{"formula": "V2WFe", "sg": "Fm-3m", "case": "(110) surface, 4.2 Å film", "xc": "r2SCAN+rVV10", "remark": "doubtful: a missing or small moment may come from starting with too little spin, or none", "E_vac − EF [eV]": 4.65}
{"formula": "SrRuPb2O6", "sg": "P21/c", "case": "(001) surface, slab thickness = 12.4 Å", "xc": "vdW-DF-cx", "E_vac − EF [eV]": 3.75}
{"formula": "Mg2MnPd3", "sg": "P-3m1", "case": "(10-10) surface, slab thickness = 11.4 Å", "xc": "HSE", "remark": "not the ground state", "E_vac − EF [eV]": 3.88}
{"formula": "ordered Mg2In2.5Ga0.5", "sg": "P-1", "case": "(100) surface, slab thickness = 10.2 Å", "xc": "HSE", "E_vac − EF [eV]": 3.78}
{"formula": "PtAu3", "sg": "I4/mmm", "case": "(100) surface, slab thickness = 10.3 Å", "xc": "LDA", "E_vac − EF [eV]": 5.70}
{"formula": "TiTaW2", "sg": "F-43m", "case": "(110) surface, slab thickness = 4.5 Å", "xc": "r²SCAN", "E_vac − EF [eV]": 4.53}
{"formula": "IrB3", "sg": "P-6m2", "case": "(11-20) surface, 5.8 Å film", "xc": "r²SCAN", "E_vac − EF [eV]": 5.61}
{"formula": "PdCu3", "sg": "P63/mmc", "case": "(0001) surface, slab thickness = 8.4 Å", "xc": "BEEF-vdW", "E_vac − EF [eV]": 4.99}
{"formula": "Fe2Pt", "case": "(001)-oriented slab, approx. thickness 11 Å, Cu instead of the outermost Fe", "xc": "GGA-PBEsol", "E_vac − EF [eV]": 4.85}
{"formula": "TiRuIrAl", "case": "(110)-oriented slab, approx. thickness 11 Å, Ga instead of the outermost Al", "xc": "SG4", "E_vac − EF [eV]": 4.47}
{"formula": "Na6CdGe2", "sg": "C2/m", "case": "(010) surface, slab thickness = 10.4 Å", "xc": "HSE12s", "E_vac − EF [eV]": 3.21}
{"formula": "Ti2GaC", "sg": "R3m", "case": "(11-20) surface, slab thickness = 4.6 Å", "xc": "optB88-vdW", "E_vac − EF [eV]": 3.63}